[DFT (r2SCAN)] BaPdO₂ (#63): bulk modulus = 78 GPa
[BEEF-vdW, on RPBE's structures] TiVGeC (#164), (10-10)-oriented surface: energy of adsorption Ead of hydrogen at the BEEF-vdW level = 0.28 eV, ΔE_OH* (BEEF-vdW) = -0.98 eV, ΔE_H* − ΔE_OH* (BEEF-vdW) = 1.27 eV
[DFT (r2SCAN)] RbInTe₂ (#140), (110)-oriented surface (remark: may be polar): surface formation energy = 0.60 J m⁻²
[DFT (r2SCAN)] Ru₄AlSi₃ (#139): volume = 12.5 Å^3/atom
[DFT (r2SCAN)] W3I7 (P21/c), (20-1) surface: surface formation energy = 0.09 J m⁻²
[DFT (r2SCAN)] SrMg₇Zn₄O₁₂ (#156), (02-21)-oriented surface: surface formation energy = 1.04 J m⁻²
[DFT (r2SCAN)] InTe₃ (#11): volume = 31.7 Å^3/atom
[DFT (r2SCAN)] Cu₂CdSiSeS₃ (#8), (11-2)-oriented surface: surface formation energy = 0.53 J m⁻²
[hybrid DFT (HSE06)] AgCdZnGaS₄ (#82): computed lowest direct bandgap = 2.39 eV
[hybrid DFT (HSE06)] CaBeS2 (I-42d): volume = 18.9 Å^3/atom
[r2SCAN+rVV10] Ta₃Al₂N (#213), (111)-oriented surface: surface formation energy = 2.65 J m⁻²
[DFT (r2SCAN)] GeSiTe₃ (#162), (10-13)-oriented surface: WF = 4.93 eV
[r2SCAN+D4] NbTe₅ (#63): maximum local magnetic moment = 0.51 μB, magnetization = 0.00 T, magnitude of the spin polarization at the Fermi level = 0.00 %, E(lowest non-FM order) − E(FM) = -10 meV per magnetic atom
[the study of adsorption in HSE06+D4 (starting from r2SCAN's structures)] inverse spinel NiFe2O4 (Imma), (110) surface: ΔE_ads(OH) at the HSE06-D4 level = -0.032 eV
[DFT (r2SCAN)] MoCr2MnAl2 (P4mm): density ρ = 6.12 g/cm^3, E_compound − E_competing phases = 105 meV atom⁻¹, cohesion energy = 3.95 eV per atom, density of states at the Fermi level = 0.46 per eV per atom
[hybrid DFT (HSE06)] Ag₂AlBS₄ (#82): computed lowest direct bandgap = 3.40 eV, computed Eg (with SOC) = 3.20 eV, density ρ = 4.24 g/cm^3, E_compound − E_competing phases = 35 meV atom⁻¹
[DFT (r2SCAN)] Sm2RhGe3 (P63/mmc), (10-12) surface: WF = 3.32 eV
[DFT (r2SCAN)] TbCoC (#131), (102)-oriented surface: WF = 3.51 eV
[a learned potential, on slabs that it relaxed and DFT didn't] orthorhombic Bi₂Se₃ (#62): area-weighted surface energy of the Wulff shape (MLIP-relaxed slabs, no DFT relaxation) = 0.36 J m⁻², surface area share of the dominant form in the equilibrium morphology (slabs relaxed by ML potential, not DFT) = 37 %, equilibrium morphology flatness from MLFF-optimised slabs without DFT re-optimisation = 1.36, elongation of the equilibrium crystal shape from slabs relaxed with a machine-learned potential rather than DFT = 1.271, sphericity of the equilibrium crystal shape from slabs relaxed with a machine-learning potential rather than DFT = 0.88
[r2SCAN+rVV10] Sc₁₀Sb₃Te₃ (#11): volume = 22.9 Å^3/atom
[r2SCAN+rVV10] glaserite-type K₃ScV₂O₈, (0001)-oriented surface: electron affinity χ from a semilocal functional = 2.91 eV, ionisation energy I at the semilocal level = 6.43 eV
[the study of adsorption in HSE06 (starting from r2SCAN's structures)] Ti₄SnN₂ (#63), (130)-oriented surface: DFT-HSE06 adsorption energy of atomic chlorine = -2.522 eV
[DFT (r2SCAN)] La₃Pd₂Al₉ (#71): density ρ = 5.07 g/cm^3, E_compound − E_competing phases = 45 meV atom⁻¹, cohesion energy = 4.37 eV per atom, density of states at the Fermi level = 0.33 per eV per atom
[r2SCAN+rVV10] Sb₄As₂Se₃ (#12), (10-1)-oriented surface: surface formation energy = 0.22 J m⁻²